Mg3Hg3Se5Te [P3m1] by PBEsol => bulk modulus B0 47 GPa
Cd3STe2 [Imm2, #44] by PET-OMat-S (machine-learned potential) => volume 32.6 A^3/atom
ordered InP0.5As0.5 [R-3m, #166] by r2SCAN => hole eff. mass (directional harmonic avg.) 0.104 mₑ, modulus of rigidity (Hill average) 30.90 GPa, VRH Young's modulus 78.36 GPa, single-crystal elastic constant C11 99.12 GPa, single-crystal elastic constant C12 35.40 GPa
TiMnAs [P-62m, #189], 120° magnetic order by LDA => volume 13.2 A^3/atom
C8H6S2 [P2_1/c, #14] by r2SCAN+D4 (remark: doubtful) => hole eff. mass (directional harmonic avg.) 4.162 mₑ
MgAc2O4 [I4/mmm] by HSE06 => calculated bandgap energy 3.87 eV
CdGe3Zn2O6 [Cmm2, #35] by vdW-DF-cx (remark: doubtful: it includes the strain energy of another functional's geometry) => E_form -1.03 eV per atom
ordered Ba0.8Ca0.2O [I4/m, #87] by MACE-MPA-0 (machine-learned potential) => bulk modulus B0 66 GPa
LaCdGa2Al4 [P4/mmm, #123] by PBEsol (remark: without LO-TO splitting) => maximum zone-center phonon frequency (no LO-TO splitting) 300 cm-1
Sn3SSeTe [Imm2, #44] by PET-OMAD-S (machine-learned potential) => volume 27.0 A^3/atom
CaHF [F-43m] by WC => calculated bandgap energy 4.54 eV
Co4Ni5Pt [Amm2, #38] by EAM (force field) => volume 11.2 A^3/atom
TaSn2PtS8 [P3m1] by HSE06 (remark: doubtful: it includes the strain energy of another functional's geometry) => E_form -0.55 eV per atom
Ga7P2Bi4Sb [R3m] by PBEsol => E_form -0.01 eV per atom
Cu2MnZrS4 [Fmm2, #42] by mBEEF => largest local spin magnetic moment μ_spin 4.252 μ_B
HgCu4S5 [I-4, #82] by PBEsol => average DOS within approximately ±0.2 eV of the Fermi level 0.711 states/eV per atom